RuCo3 (Cmmm) was studied in RPBE, where its cell volume per atom equals 12 Å3/atom.
In the lab, unstrained AlN (P63mc) shows a shear modulus of 127 GPa (ceramic), a Young's modulus of 345 GPa (bulk value) and a C13 of 99 GPa. In the lab, unstrained AlN (wurtzite, P63mc) shows a C11 of 411 GPa (single crystal, Brillouin scattering) and a C12 of 148.4 GPa. AlN (aluminum nitride) (at the lattice parameters of GaN) was studied in PBEsol, where its arithmetic mean of the Voigt and Reuss shear moduli equals 115.2 GPa, its aggregate Young's modulus Y (VRH) equals 272.9 GPa, its C11 equals 318.2 GPa, its C12 equals 80.27 GPa and its C13 equals 49.21 GPa.
WLi8O6 (R-3) ((0001) in-plane biaxial strain of -1.5%) was studied in PBE (remark: doubtful), where its density of states N(E) averaged over approximately E_F ± 0.4 eV equals 0.439 states/eV per atom.
Within PBEsol, MgCdZnO3 (P3m1) (-2% biaxial strain in the (11-20) plane) is found to have a cell volume per atom of 10 Å3/atom.